molybdenum nitride (MoN) in No. 62, one O atom captured by the N monovacancy / r²SCAN (remark: not checked against measurements; the lowest interstitial has a host atom off its site, which may take a high barrier to reach; in the undisturbed crystal it would dissolve less, bind to vacancies much more strongly and perhaps move faster) / log10 of the vacancy-to-host-atom ratio at which half of the oxygen is trapped at 100 °C: -59.5 / log10 of the vacancy-to-host-atom ratio at which half of the oxygen is trapped at 400 °C: -33.0 / log10 of the vacancy-to-host-atom ratio at which half of the oxygen is trapped at 800 °C: -20.7